{"formula": "H diffusion along the Σ19 (116)[1-10] symmetric tilt grain boundary in bcc Mo", "xc": "PBEsol", "remark": "the same calculation in r2SCAN missed its lab check", "Q along [1-10] (formation + migration) [eV]": 0.16, "Q along [33-1] (formation + migration) [eV]": 1.17, "change in diffusion activation energy from bulk to boundary (direction of lowest activation energy) [eV]": 0.00, "difference between grain-boundary and bulk activation energies plus segregation energy (lowest-barrier direction) [eV]": -0.98}
{"formula": "uncovered (10-10) surface of hexagonal wurtzite-type ZnO", "case": "ordered monolayer of the phosphonic acid C12H27O3P (R-PO(OH)2 → RPO3H* + H*, R = dodecyl, H* on a surface anion)", "xc": "BEEF-vdW on rev-vdW-DF2 geometries", "remark": "not checked against measurements; a small difference, which magnifies errors; at one density or more, a proton has passed between the heads, so the equation gives their average form", "ΔE_rxn per additional molecule for a coverage change from 2.98 to 3.98 nm⁻² (exothermic if negative) [eV]": -1.9}
{"formula": "dimerized Ge(100) slab (2×1 reconstruction, one terminal H per dimer atom)", "case": "band of the bend of GeH bonded to three Ge (6 modes per cell) at the reacting site before the step Ge-H* + MoO2Cl2 → Ge-MoO2Cl* + HCl, in-plane cell area of 1.3 nm²", "xc": "r2SCAN+rVV10", "remark": "not checked against measurements", "integrated IR absorption intensity per cell, polarised along the surface normal [km/mol]": 0.9}
{"formula": "NH3-promoted aqueous hydrolysis of the Si-Si bond of SiH(OH)2-SiH3 (Si cluster model)", "case": "associative attack at 1 molar etchant, with 3 more water molecules included explicitly", "xc": "DLPNO-CCSD(T)/CBS//B3LYP-D4 plus ωB97M-V/SMD solvation", "remark": "this method missed its lab check", "Gibbs free energy change from the separated reactants to the product complex at 25 °C [kJ/mol]": -95.4}